{"formula": "otherwise hydrogen-terminated Si(111) surface", "case": "band of the Si-H stretch of SiH bonded to three Si (one mode per cell) at the reacting site after the step GeH4(g) → GeH3* + H* (at two neighbouring top atoms (bare Si and bare Si)), computational cell 1.2 nm² in area", "xc": "PBEsol", "remark": "not checked against measurements; the product may have lower forms; rough, from few k-points", "infrared intensity (per cell, summed over both in-plane directions) [km/mol]": 100}
{"formula": "amorphous SiO2 with 4.1 OH per nm²", "case": "band of the C-C stretch of CH bonded to two C and Hf (mixed with the skeletal bend at Hf bonded to five C, two N and O; the lower in wavenumber of 2 such; one mode per cell) at the reacting site before the step O-H* + O-Hf(C5H5)(NMe2)2* → (O)2Hf(C5H5)(NMe2)* + HNMe2 (earlier: HfCp(NMe2)3 binds at O-H and loses NMe2 as HNMe2), 1.5 nm² cell", "xc": "r²SCAN+rVV10", "remark": "not checked against measurements; one small patch, and a learned potential made the glass", "infrared intensity (per cell, field normal to the surface) [km/mol]": 0.3}